{"formula": "Mg₃[BPO₄(OH)₃]₂·6H₂O", "sg": "P1̄, No. 2", "case": "CB electrons", "xc": "r2SCAN + spin-orbit coupling", "Seebeck coefficient at 900 K (doping 1e+18 per cm³) [μV/K]": -552, "Seebeck coefficient at 900 K (doping 1e+19 per cm³) [μV/K]": -355, "Seebeck coefficient at 900 K (doping 1e+20 per cm³) [μV/K]": -170}
{"formula": "cobalt arsenic sulfide (CoAsS)", "sg": "P2₁3, No. 198", "case": "CB electrons", "xc": "HSE06 + spin-orbit coupling", "highest power factor over relaxation time (300 K) [×10¹⁰ W/(m K² s)]": 16, "highest power factor over relaxation time (600 K) [×10¹⁰ W/(m K² s)]": 47, "highest power factor over relaxation time (900 K) [×10¹⁰ W/(m K² s)]": 75}
{"formula": "yttrium rhodium oxide Y₃RhO₆", "sg": "R3̄, No. 148", "xc": "DFT-HSE06", "electronic permittivity": 4.18, "refractive index": 2.04, "birefringence": 0.062, "reflectance below the gap": 0.118, "electronic polarisability [Å³ per formula unit]": 16.8}
{"formula": "gold scandium oxide Au₃ScO₆", "sg": "P1̄, No. 2", "case": "CB electrons", "xc": "HSE06 + spin-orbit coupling", "Seebeck coefficient at 900 K (doping 1e+18 per cm³) [μV/K]": -801, "Seebeck coefficient at 900 K (doping 1e+19 per cm³) [μV/K]": -603, "Seebeck coefficient at 900 K (doping 1e+20 per cm³) [μV/K]": -404, "Seebeck coefficient at 900 K (doping 1e+21 per cm³) [μV/K]": -206}
{"formula": "3R-copper(I) aluminate", "case": "at 600 K", "xc": "DFT-r2SCAN", "cubic forces at classical thermal displacements percent of harmonic": 20, "four phonon percent of heat carrying phonons scattering": 16, "tunnelling percent of conductivity": 1}
{"formula": "RbVO₂(SO₄)·3H₂O", "sg": "P2₁, No. 4", "case": "CB electrons", "xc": "r2SCAN + spin-orbit coupling", "remark": "The electrons are so heavy that they may hop rather than move in bands, which the calculation assumes", "highest power factor over relaxation time (300 K) [×10¹⁰ W/(m K² s)]": 13, "highest power factor over relaxation time (600 K) [×10¹⁰ W/(m K² s)]": 15, "highest power factor over relaxation time (900 K) [×10¹⁰ W/(m K² s)]": 13}
{"formula": "CaPtSi3", "sg": "I4mm", "xc": "PBEsol + spin-orbit coupling", "root mean square Fermi speed [×10⁶ m/s]": 0.69, "coupling weighted logarithmic mean phonon energy [meV]": 20, "coupling weighted root mean square phonon energy [meV]": 27, "lambda times mean square phonon energy [meV²]": 320, "phonon energy below which half of lambda lies [meV]": 20, "highest phonon energy [meV]": 52}
{"formula": "MgCdS2", "sg": "Pna21", "xc": "DFT-r2SCAN", "vibrational free energy (50 K) [meV/atom]": 38, "vibrational free energy (100 K) [meV/atom]": 35, "vibrational free energy (200 K) [meV/atom]": 17, "vibrational free energy (298 K) [meV/atom]": -10, "vibrational free energy (600 K) [meV/atom]": -134, "vibrational free energy (1000 K) [meV/atom]": -358}